DFT results

adsorbate-free AlAs(110), neutral In atom on Al's site, cell cross-section 1.36 nm² parallel to the surface by r2SCAN+rVV10 → mean In–host bond length with In in the top atomic layer 2.58 angstrom, bond length averaged over all bonds from a second-atomic-layer In atom to the host lattice 2.63 angstrom, ⟨d(In–host)⟩ for In in atomic layer 3 2.61 angstrom, average In–host bond length in the fourth layer 2.60 angstrom, mean distance from indium in the sixth atomic layer to its bonded host neighbours 2.59 angstrom